First-principles data

With r2SCAN+rVV10, we obtain for non-crystalline Sb₄₀Te₂₃Se₃₇ (at.%) (remark: a learned potential made the glass) a volumetric mass density of 5.455 g/cm³, a Young's modulus of 20.365 GPa, a ⟨CN⟩ of 2.607, a mean bond length of 2.745 angstrom and a formation energy per atom of -0.113 eV/atom.